MnCr3P6O24 in P1
functional: r²SCAN+U
mean Bader charge (Mn): 2.16 e
mean Bader charge (Cr): 2.27 e
mean Bader charge (P): 3.90 e
mean Bader charge (O): -1.35 e

Al9LaSr2 in R-3m
functional: DFT-r2SCAN
mean Bader charge (Sr): 1.19 e
mean Bader charge (La): 1.27 e
mean Bader charge (Al): -0.41 e

PbRb4P2S8 in Ibam
functional: r²SCAN+rVV10
mean Bader charge (Rb): 0.83 e
mean Bader charge (Pb): 1.17 e
mean Bader charge (P): 1.61 e
mean Bader charge (S): -0.96 e

NbTa2Ti in F-43m
functional: DFT-r2SCAN
mean Bader charge (Ti): 1.00 e
mean Bader charge (Ta): -0.48 e
mean Bader charge (Nb): -0.03 e

Bi2Ac3Te in Immm
functional: r²SCAN+rVV10
mean Bader charge (Ac): 1.70 e
mean Bader charge (Bi): -1.80 e
mean Bader charge (Te): -1.50 e

In2Au8Mn in C2/m
functional: DFT-r2SCAN
mean Bader charge (Mn): 1.01 e
mean Bader charge (Au): -0.34 e
mean Bader charge (In): 0.87 e

Pt3Ca2Si in R-3m
functional: DFT-r2SCAN
mean Bader charge (Ca): 1.38 e
mean Bader charge (Pt): -1.07 e
mean Bader charge (Si): 0.47 e

InMgLa in P-62m
functional: DFT-r2SCAN
mean Bader charge (La): 1.27 e
mean Bader charge (Mg): 1.22 e
mean Bader charge (In): -2.49 e

Pd5MgLa2 in I4mm
functional: DFT-r2SCAN
mean Bader charge (La): 1.50 e
mean Bader charge (Mg): 1.48 e
mean Bader charge (Pd): -0.90 e

Hf2ZrNiRh2Al3 in Amm2
functional: DFT-r2SCAN
mean Bader charge (Hf): 1.60 e
mean Bader charge (Zr): 1.57 e
mean Bader charge (Ni): -3.05 e
mean Bader charge (Rh): -2.59 e
mean Bader charge (Al): 1.15 e

CeOBr2 in P2_1/m
functional: r²SCAN+rVV10
mean Bader charge (Ce): 2.23 e
mean Bader charge (O): -1.11 e
mean Bader charge (Br): -0.56 e

Zr4InGeN2 in P-6m2
functional: DFT-r2SCAN
mean Bader charge (Zr): 1.54 e
mean Bader charge (In): -0.96 e
mean Bader charge (Ge): -1.22 e
mean Bader charge (N): -1.98 e

In4PtPd3Sr2 in P-4m2
functional: DFT-r2SCAN
mean Bader charge (Sr): 1.44 e
mean Bader charge (Pd): -0.95 e
mean Bader charge (Pt): -1.21 e
mean Bader charge (In): 0.30 e

NiHf2C in Cmcm
functional: DFT-r2SCAN
mean Bader charge (Hf): 1.76 e
mean Bader charge (Ni): -1.34 e
mean Bader charge (C): -2.18 e

BaMg3C4O12 in R32
functional: DFT-r2SCAN
mean Bader charge (Ba): 1.65 e
mean Bader charge (Mg): 1.79 e
mean Bader charge (C): 2.38 e
mean Bader charge (O): -1.38 e

Nb2NiCa2O8 in C2/c
functional: r²SCAN+U
mean Bader charge (Ca): 1.58 e
mean Bader charge (Ni): 1.40 e
mean Bader charge (Nb): 2.80 e
mean Bader charge (O): -1.27 e

PdNbTi2 in P4/mmm
functional: DFT-r2SCAN
mean Bader charge (Ti): 1.05 e
mean Bader charge (Nb): -0.65 e
mean Bader charge (Pd): -1.45 e

InScZnTe3 in Cmcm
functional: r²SCAN+rVV10
mean Bader charge (Zn): 0.49 e
mean Bader charge (Sc): 1.69 e
mean Bader charge (In): 0.60 e
mean Bader charge (Te): -0.92 e

UHBrCl in R3m
functional: r²SCAN+rVV10
mean Bader charge (U): 1.95 e
mean Bader charge (H): -0.60 e
mean Bader charge (Br): -0.65 e
mean Bader charge (Cl): -0.71 e

Tl5SbO5 in Cmc2_1
functional: DFT-r2SCAN
mean Bader charge (Tl): 0.66 e
mean Bader charge (Sb): 2.96 e
mean Bader charge (O): -1.25 e

RuVNb4 in P4/mmm
functional: DFT-r2SCAN
mean Bader charge (Nb): 0.25 e
mean Bader charge (V): 0.21 e
mean Bader charge (Ru): -1.22 e

Mg4Te3Se in R3m
functional: r²SCAN+rVV10
mean Bader charge (Mg): 1.62 e
mean Bader charge (Te): -1.60 e
mean Bader charge (Se): -1.66 e

Pd2Zn5 in C2/c
functional: DFT-r2SCAN
mean Bader charge (Pd): -0.61 e
mean Bader charge (Zn): 0.24 e

CaTlNaF6 in P4_2nm
functional: DFT-r2SCAN
mean Bader charge (Na): 0.91 e
mean Bader charge (Tl): 1.95 e
mean Bader charge (Ca): 1.69 e
mean Bader charge (F): -0.76 e